Simulation summary

monoclinic La6P5S in C2/m
functional: HSE03
theoretical band gap E_g: 0.00 eV

NbMo2SSe5 in Cm, sheet, 2 layers
functional: r²SCAN+D3(BJ)
near-Fermi-level density of states (DOS, window half-width ≈ 0.2 eV): 0.369 states/eV per atom